First-principles data

orthorhombic LiMgLa2Ru2Si4 (C222) was studied in PET-OMat-S (machine-learned potential), where its shear modulus (Hill average) equals 45.36 GPa, its Young's modulus (Hill average) equals 117.4 GPa, its Poisson's ratio (Hill average) equals 0.294, its longitudinal speed of sound in a polycrystal equals 5.271 km/s, its transverse speed of sound in a polycrystal equals 2.845 km/s and its elastic Debye temperature equals 357.6 K.